Computed values

Crystal, Case, Method, Remark, Result
α-cristobalite SiO2(101) with a surface NH2 density of 4.9 nm⁻², "etch step (*O)3SiF + HCl(g) → (*O)2SiClF + *OH (HCl breaking the Si-O back bond), 1.63 nm² supercell", HSE06-D3(BJ)//r2SCAN+rVV10, "r2SCAN+rVV10 missed its lab check on barriers; the surface is metastable, as it has a lower form", transition-state energy relative to the separated reactants 1.10 eV; reverse barrier height 0.41 eV
amorphous phase of Hf2Si2O5N2, "reaction Hf-O + NH3 → Hf-NH2 + H-O of one molecule with one Hf-O bond, at one 1.89 Å bond picked as typical, with the attacked Hf bonded to 3 O and 2 N, and the leaving O to 1 Si and 1 Hf at an angle of 157° to the bond", rev-vdW-DF2 on r2SCAN+rVV10 geometries, "barely checked against measurements; a learned potential made the glass; probably about 0.2 eV too low, to judge by coupled cluster on molecules; the search is unsure in glasses with a metal; the attacked bond doesn't fully break", saddle-point energy (isolated molecule + pristine glass taken as zero) 1.98 eV; barrier height from the molecule's lowest-energy configuration adjacent to the bond 2.49 eV
a-SiOCN containing 11 at.% H (Si40O40N18C10H14 cell), "reaction Si-C + CH3OH → Si-OCH3 + H-C of one molecule with one Si-C bond, lowest of all such bonds tested", rev-vdW-DF2 on r2SCAN+rVV10 geometries, "barely checked against measurements; the glass is a bond-switching model; probably about 0.2 eV too low, to judge by coupled cluster on molecules", saddle-point energy (isolated molecule + pristine glass taken as zero) 0.69 eV